DFT results

* LuZrPtAu3 [Cm, No. 8], external pressure of 16 GPa: DFT-PBE average volume per atom 17.5 Å^3/atom